Calculated properties

Calculations on an ordered alloy with Pb on 1 of 16 Cu sites in Cu (Fm-3m) (neutral Cu15Pb cell of symmetry Im-3m, in tension along [110], other stresses relaxed) with DFT-r2SCAN (remark: not checked against measurements; earlier instabilities weren't tested) yield an ideal tensile strength (first peak of the true stress) of 3.76 GPa, an engineering tensile strain at the peak stress of 6.8 % and a change in the ideal tensile strength from the pure host's of -30.8 %.

Calculations on Ru (Fm-3m) (in tension along [211], other stresses relaxed) with RPBE (remark: the same calculation in r2SCAN missed its lab check; in r2SCAN an instability sets in before the peak) yield an ideal tensile strength (first peak of the true stress) of 42.0 GPa.